With DFT (PBE), we obtain for tetragonal Ge4S2SeTe (space group I-4m2, #119) (4 GPa) a calculated bandgap energy of 0.00 eV.